Calculated properties

| compound | symmetry | method | remark | enthalpy of mixing ΔH_mix from the P-4m2 end members HfNbO4 and ZrNbO4 [meV atom⁻¹] |
|---|---|---|---|---|
| HfZrNb2O8 | I-42m | PBE | doubtful: it includes the strain energy of another functional's geometry | -0.273 |